First-principles data

Formula & Case & Functional & Remark & Energy cost of removing a neutral bromine atom with all atomic positions fixed [eV] \\
\hline
a-HfO$_2$ carrying 6.7 OH nm⁻², 0.8 nm⁻² of which were then replaced by Br & recoil ejection of Br from the surface, bromine at the very top of the slab, attached through 1 Br–Hf bond, recoiling perpendicularly outward, 0 K, 1.19 nm² cell & r2SCAN+rVV10 on r2SCAN geometries & not checked against measurements; a learned potential made the glass & 5.36 \\